DFT results

| Crystal | Space group | Functional | Momentum relaxation time τm of electrons [fs] | Electron mobility along the highest-mobility axis (full matrix elements) [cm2/V·s] | DOS effective mass m*d of electrons with HSE06 band energies [m0] | Weighted electron mobility μ(m*_DOS/me)^(3/2) [cm2/V·s] | c-axis electron mobility (tetragonal, trigonal or hexagonal) [cm2/V·s] | Fraction of the electron resistivity due to acoustic-phonon scattering [%] |
|---|---|---|---|---|---|---|---|---|
| hexagonal Li2O2 | No. 194 | PBEsol, with HSE06's band energies | 13 | 54 | 1.34 | 40 | 54 | 5 |